With r²SCAN, we obtain for Li at the Σ9 (114)[1-10] symmetric tilt grain boundary in bcc Mo (substituting on the most compressed Mo site, one solute atom per 0.84 nm²) (remark: this method missed its lab check) a segregation energy from a substitutional site in bulk Mo (negative if bound) of -0.42 eV.